DFT results

- TiAl3 (titanium trialuminide) (space group I4/mmm, no. 139), solute Ge atoms, element-rich limits at μ_i = μ_i(pure element) or where a vacancy formation energy reaches zero, other compounds neglected: optB86b-vdW on r²SCAN geometries (remark: the same calculation in r2SCAN missed its lab check; this route is in doubt) equilibrium activation energy Q for diffusion via Al vacancies in the Ti-rich limit, measured from its lowest-energy site 2.63 eV, activation energy for Al-vacancy-mediated diffusion at equilibrium under Al-rich conditions, referenced to the most stable site 3.17 eV
- CuAl2 (copper dialuminide) (space group I4/mcm, no. 140), solute Sn atoms, element-rich limits at μ_i = μ_i(pure element) or where a vacancy formation energy reaches zero, other compounds neglected: PBEsol on r²SCAN geometries (remark: the same calculation in r2SCAN missed its lab check; this route is in doubt) equilibrium activation energy Q for diffusion via Al vacancies in the Cu-rich limit, measured from its lowest-energy site 1.74 eV, activation energy for Al-vacancy-mediated diffusion at equilibrium under Al-rich conditions, referenced to the most stable site 2.00 eV